complex of one oxygen vacancy and 2 hydrogen atoms near the a-SiO$_{2}$/a-InGaZnO$_{4}$ interface (3.1 angstroms inside the InGaZnO$_{4}$ (amorphous) from interface 2) was studied in r2SCAN (remark: one site in one model; a lower structure may be missing; the passivant doesn't stay bonded at the defect; an unsure charge correction; not checked against measurements), where its binding energy (positive if bound) relative to 2 separate atoms of interstitial H 6.0 Å into the amorphous InGaZnO$_{4}$, Fermi level at the VBM of amorphous InGaZnO$_{4}$ equals -0.58 eV and its E$_{b}$ (positive = bound) vs. 2 isolated interstitial H atoms 6.0 Å into a-InGaZnO$_{4}$, E$_{F}$ at midgap of a-InGaZnO$_{4}$ equals -0.58 eV.